Simulation summary

Compound  Case  Method  Remark  Result
ligand redistribution CrO2Cl2(g) + SiH2Cl2(g) → CrH(O)2Cl(g) + SiHCl3(g)  -  PW6B95-D3(BJ)//ωB97X-D3(BJ)  not checked against measurements; a species has a lower, rearranged form  ΔrH(298 K) -4.2 kJ mol⁻¹
polar orthorhombic (Pca21) ZrO2 with Sc on 6.25% of the cation sites and Cl on 3.12% of the anion sites  stress-free, one quasi-random Zr30Sc2O62Cl2 cell, uniform polarization reversal through the tetragonal structure  HSE06 on r2SCAN+rVV10 geometries  -  theoretical energy gap (at the transition state) 5.36 eV
amorphous In-Ga-Zn oxide (In:Ga:Zn = 1:4:1)  O atom (bonded to 1 In, 1 Ga and 1 Zn; 3.36 Å from the defect) at interstitial H (charge +1; as a hydroxyl; nearest metals Ga at 2.3 Å, In at 2.8 Å, Ga at 3.0 Å, Zn at 3.1 Å and Ga at 3.2 Å)  HSE06 on r2SCAN geometries  such values missed their lab check; a learned potential made the glass; includes a lasting rearrangement of the glass  ¹⁷O quadrupole coupling constant (C_Q) 4.51 MHz
gaseous La(iPr-fmd)2  name: bis(N,N'-diisopropylformamidinato)lanthanum  G0W0@ωB97X-D3(BJ)//ωB97X-D3(BJ)  not checked against measurements  BE of occupied level 13 (levels counted from the highest, degeneracies grouped) 13.1 eV; BE of occupied level 14 (levels counted from the highest, degeneracies grouped) 13.5 eV; BE of occupied level 15 (levels counted from the highest, degeneracies grouped) 13.7 eV; BE of occupied level 16 (levels counted from the highest, degeneracies grouped) 14.4 eV; BE of occupied level 17 (levels counted from the highest, degeneracies grouped) 15.1 eV; BE of occupied level 18 (levels counted from the highest, degeneracies grouped) 16.4 eV